First-principles data

NbMnSi (No. 189) by r2SCAN -> α_V/3 at 300 K 7.7 10⁻⁶/K, mean coefficient of linear thermal expansion from 300 to 1000 K 8.6 10⁻⁶/K, α_L (full QHA, 300 K) 8.0 10⁻⁶/K, mode-averaged Grüneisen parameter ⟨γ⟩ at T = 300 K 1.40, thermal pressure coefficient γ_V at 300 K 3.6 MPa/K, volumetric expansion from zero-point vibrations relative to the static lattice 0.49 % of volume